{"compound": "Ga7P8Y", "space_group": "P3m1", "method": "PBEsol", "hole conductivity effective mass (directional harmonic mean) [m0]": 0.328}
{"compound": "CuNiPt", "space_group": "F-43m", "method": "PBEsol", "volume per atom [Å3/atom]": 14.2}
{"compound": "ordered Mg0.5Zn0.5", "space_group": "P-6m2", "system": "(0001) in-plane biaxial strain of +1.5%", "method": "r²SCAN", "density of states within about 0.2 eV of the Fermi energy [states/eV per atom]": 0.289, "average Fermi velocity [10⁵ m/s]": 11.44, "energy relative to the unstrained structure [meV/atom]": 2.496, "average in-plane normal stress (+ tensile, − compressive) [GPa]": 1.394}
{"compound": "copper(I) aluminate", "space_group": "P3m1", "experimental value": "CuAlO2 (rhombohedral, R-3m): density = 5.104 g/cm³ (X-ray)", "method": "PBE", "density [g/cm³]": 4.445, "average nearest-neighbor distance ⟨dNN⟩ [Å]": 1.838, "cell length a [Å]": 3.077, "unit cell dimension c [Å]": 5.582, "mean Al-site bond distance (CN = 4) [Å]": 1.829}
{"compound": "C5Ge3Si8", "space_group": "Cm", "method": "r²SCAN", "volume per atom [Å3/atom]": 13.7}
{"compound": "tantalum monoarsenide", "space_group": "I41md", "method": "LDA", "volume per atom [Å3/atom]": 16.8}
{"compound": "C2MoSi", "space_group": "P3m1", "method": "PET-OMat-S (machine-learned potential)", "elastic stiffness c44 [GPa]": 49.16}
{"compound": "cubic BiRb3", "system": "[110] axis strained uniaxially by -0.8%", "method": "PBEsol", "volume per atom [Å3/atom]": 44.1}
{"compound": "AgLaO2", "space_group": "P-6m2", "system": "(0001) in-plane biaxial strain of -3%", "method": "PBEsol", "density of states at the Fermi level [states/eV per atom]": 0.037, "energy relative to the unstrained structure [meV/atom]": 20.19, "average in-plane normal stress (+ tensile, − compressive) [GPa]": -6.510}
{"compound": "ordered Si0.5Ge0.5", "space_group": "Ama2", "method": "HSE06", "calculated minimum direct band gap [eV]": 1.060}
{"compound": "ordered Na0.5Li0.5GeTaO5", "space_group": "C2", "system": "at 2 GPa", "method": "LDA", "volume per atom [Å3/atom]": 11.7}
{"compound": "AsIn6P5", "space_group": "C222", "system": "(001) in-plane biaxial strain of -2.4%", "method": "HSE06@PBE", "calculated Eg [eV]": 0.91}